Crystal & Symmetry & Case & Method & Change in volume [%] \\
\hline
trigonal CsYHgBr$_6$ & No. 149 & at 1 GPa & r2SCAN & -9.224 \\
rhombohedral MgZnSe$_2$ & No. 160 & at 6 GPa & r2SCAN & -8.402 \\
Ti3TaIn2 & P4/mmm & at 2.5 GPa & r2SCAN & -2.030 \\
Cu4TiTe4 & I-42m & at 8 GPa & r2SCAN & -10.03 \\